DFT results

With TPSS, we obtain for Zr6SiGe5 in C2 (remark: doubtful: it includes the strain energy of another functional's geometry) an E_mix (ref. ZrSi and ZrGe, both Cmcm) of 4.959 meV atom⁻¹.